Calculated properties

Q: What does DFT-LDA give for hexagonal BN (biaxial ε_∥ = -0.75%, (0001) plane)?
A: The strain energy E_s is 3.652 meV atom⁻¹ and the avg. in-plane stress (+ = tension) is -8.831 GPa.

Q: What does DFT (r2SCAN) give for TiWNb₂O₈ (No. 6) (biaxial ε_∥ = -0.8%, (001) plane) (remark: doubtful)?
A: The strain energy E_s is 1.395 meV atom⁻¹.

Task: estimate the DFT (PBE) result for InGaPSb (Pmm2) (-1.6% biaxial strain in the (001) plane).
Answer: strain energy E_s 4.003 meV atom⁻¹ and avg. in-plane stress (+ = tension) -1.389 GPa

Task: estimate the MACE-MPA-0 (machine-learned potential) result for Ti3MoAl8 (Imm2) (-1.5% biaxial strain in the (001) plane).
Answer: strain energy E_s 4.772 meV atom⁻¹ and avg. in-plane stress (+ = tension) -3.387 GPa

Q: What does DFT (PBE) give for AuKO₂ (No. 63) (uniaxial [001] strain of -1%)?
A: The strain energy E_s is 1.073 meV atom⁻¹ and the uniaxial stress σ (positive in tension) is -1.563 GPa.

Q: What does PET-MAD-S 1.6 (machine-learned potential) give for rhombohedral KNbO3 (R3m) (+1% uniaxial strain along [0001])?
A: The strain energy E_s is 0.787 meV atom⁻¹ and the uniaxial stress σ (positive in tension) is 1.874 GPa.

Q: What does DFT (PBEsol) give for TaNbWC3 (P3m1) (-1.5% uniaxial strain along [0001])?
A: The strain energy E_s is 3.201 meV atom⁻¹ and the uniaxial stress σ (positive in tension) is -6.349 GPa.

Q: What does DFT (PBEsol) give for MgLa2TiO6 (P21/c) (-0.8% uniaxial strain along [100])?
A: The strain energy E_s is 0.561 meV atom⁻¹ and the uniaxial stress σ (positive in tension) is -1.721 GPa.

Task: estimate the optB88-vdW result for Hg₃SeTe₂ (No. 156) (uniaxial [0001] strain of -2.4%).
Answer: strain energy E_s 2.786 meV atom⁻¹ and uniaxial stress σ (positive in tension) -1.051 GPa

Q: What does DFT (PBEsol) give for VGaS₄ (No. 63) (+1.6% biaxial strain in (001), no Poisson relaxation)?
A: The strain energy E_s is 3.353 meV atom⁻¹ and the avg. in-plane stress (+ = tension) is 1.680 GPa.

Task: estimate the DFT (r2SCAN) result for Al₂RuWTi (No. 107) (uniaxial [100] strain of +1%) (remark: doubtful).
Answer: strain energy E_s 0.240 meV atom⁻¹

Q: What does SevenNet-l3i5 (machine-learned potential) give for NiPdSi (No. 156) (uniaxial [1-100] strain of +1%)?
A: The strain energy E_s is 0.224 meV atom⁻¹ and the uniaxial stress σ (positive in tension) is 0.505 GPa.

Task: estimate the DFT (PBEsol) result for Ti4N4SO (Cm) (+2.25% shear strain between [001] and [010]).
Answer: strain energy E_s 0.464 meV atom⁻¹ and shear stress component 0.398 GPa

Q: What does DFT (PBEsol) give for ZnCs₄Cl₆ (No. 229) (uniaxial [001] strain of -3%)?
A: The strain energy E_s is 2.122 meV atom⁻¹ and the uniaxial stress σ (positive in tension) is -0.460 GPa.

Task: estimate the DFT (r2SCAN) result for In₂PAs (No. 115) (uniaxial [001] strain of +4.5%).
Answer: strain energy E_s 9.850 meV atom⁻¹ and uniaxial stress σ (positive in tension) 2.775 GPa

Task: estimate the PET-MAD-S 1.6 (machine-learned potential) result for HfTiSe4 (Cmmm) (+3% uniaxial strain along [100]).
Answer: strain energy E_s 9.403 meV atom⁻¹ and uniaxial stress σ (positive in tension) 4.061 GPa